Simulation summary

HfO2 in #29, indium incorporated on the hafnium sublattice, charge 0, spin 1/2, about C1 symmetry, nucleus: Hf with 7 O at 2.09 to 2.24 Å, 3.54 Å from the atom with the most spin / hybrid DFT (HSE06) (remark: a lower, rearranged state exists; the electron may be partly the host's own) / integrated spin magnetization in the atom's Voronoi volume -0.005 electrons / integrated d spin density inside the atomic PAW sphere -0.005 electrons